First-principles data

We ran r²SCAN on Ni2RhB (Pnma) and found that its magnetic moment per atom is 0.23 μB per atom.
When BiCd2O2(AsO4) (Cmc2_1) is calculated with r²SCAN, the magnetic moment per atom is 0.00 μB per atom.
When Ba2Ca(BO3)2 (C2/m) is calculated with r²SCAN, the magnetic moment per atom is 0.00 μB per atom.
When Ag2HgSiS4 (Pmn2_1) is calculated with r2SCAN+rVV10, the magnetic moment per atom is 0.00 μB per atom.